| formula | theory | remark | grain boundary energy [J/m^2] |
|---|---|---|---|
| asymmetric 50.1° grain boundary (2 -3 0)/(-2 8 -7) (Σ39) in fcc Al | RPBE | not checked against measurements; a lower structure may exist; sensitive to the k-points | 0.5 |
| fcc Rh Σ21(541)[-111] symmetric tilt GB | RPBE | the same calculation in r2SCAN missed its lab check; a lower structure may exist | 1.377 |
| the Σ3 (11-1)/(-1-15)[1-10] asymmetric tilt grain boundary in bcc W | PBEsol | the same calculation in r2SCAN missed its lab check | 1.319 |
| Σ3 (22-1)/(001)[1-10] asymmetric tilt grain boundary in fcc Ir | PBEsol | the same calculation in r2SCAN missed its lab check | 1.508 |
| Σ9 (110) twist grain boundary in fcc Cu | RPBE | the same calculation in r2SCAN missed its lab check | 0.857 |